DFT results

1. YHf₂Rh₂ (I4/mmm): r²SCAN CIE L* 76, a* (CIELAB colour) 0.00, color parameter b* 6, C* value in CIELAB color space 6
2. Ti₃ReRh₂ (P4/mmm): r²SCAN Im ε_inter at ħω = 0.5 eV 42, Im ε_inter at ħω = 0.75 eV 32, Im ε_inter at ħω = 1 eV 28, Im ε_inter at ħω = 1.25 eV 27, Im ε_inter at ħω = 1.5 eV 31, Im ε_inter at ħω = 2 eV 29
3. La₄GeSb₂Te (P2/m): r2SCAN+rVV10 total solar absorptance of an opaque surface 63 %, visible transmittance T_vis at a film thickness of 10 nm 42 %, hyperbolic window width 0.00 eV, mean imaginary part of the interband dielectric function from 800 to 2500 nm 13
4. copper(II) metaphosphate (C2/c): r²SCAN ΔE_f -1.96 eV per atom
5. La₂Au₇Zn₁₂ (P3̄): r²SCAN DOS at E_F 0.40 per eV per atom
6. CrAm6Si2S14 (P3): r²SCAN calculated fundamental gap including spin–orbit effects 0.00 eV
7. C₁₀H₁₄N₈NiO₂ (C2/m): r2SCAN+rVV10 m_h* (∥ b) 0.66 mₑ, hole effective mass along a 25 mₑ
8. Y₃Pt₄Ge₁₃ (Cc): r²SCAN partial DOS of Y 4d states at E_F per eV and Y atom 0.30, partial DOS of Pt 5d states at E_F per eV and Pt atom 0.18, partial DOS of Ge 4s states at E_F per eV and Ge atom 0.059, partial DOS of Ge 4p states at E_F per eV and Ge atom 0.17
9. CsRbMgBr₄ (P2₁/m): r²SCAN r2SCAN E_g w/o SOC 4.88 eV
10. Mg₃₀CoFeO₃₂ (P4/mmm): r2SCAN+U ΔE_f -2.94 eV per atom
11. Nb₂VRu₉ (P4/mmm), Ru-99 Mossbauer data: r²SCAN site-averaged isomer shift δ_IS (rel. to Ru metal) 0.06 mm/s
12. rubidium monosilicide (I4₁/acd): r²SCAN ∂E_g/∂p 105 meV/GPa, calculated dE_g/d ln V -1.80 eV, calculated hydrostatic deformation potential of the lowest direct gap (dE/d ln V) -2.08 eV, K 17.1 GPa
13. rhombohedral perovskite LaCuO₃: r²SCAN electron DOS mass m_de 4.2 mₑ, conduction band effective density of states N_c at 300 K 2.2e+20 cm⁻³, energy of the next same-spin conduction band above the lowest conduction band 1.28 eV, hole effective mass m_h* 0.61 mₑ, valence-band density-of-states effective mass 2.8 mₑ, hole effective density of states (Nv) at 300 K 1.2e+20 cm⁻³
14. CaYBiSe4 (P2/m): r2SCAN+rVV10 electron DOS mass m_de 0.96 mₑ, conduction band effective density of states N_c at 300 K 2.4e+19 cm⁻³, energy offset of the second conduction band from the first 0.86 eV, hole effective mass m_h* 0.52 mₑ, valence-band density-of-states effective mass 0.65 mₑ, hole effective density of states (Nv) at 300 K 1.3e+19 cm⁻³
15. MnRuIrSn (F4̄3m): r²SCAN number of 5s electrons per tin atom in filled states 1.3, occupied Sn 5s band center relative to the Fermi level -9.01 eV, number of 5p electrons per tin atom in filled states 2.8, occupied Sn 5p band center relative to the Fermi level -4.67 eV
16. La₅Ga₅Al₂ (C2/m): r²SCAN average QTAIM atomic volume of La 25.4 Å3, average QTAIM atomic volume of Ga 30.3 Å3, average QTAIM atomic volume of Al 17.3 Å3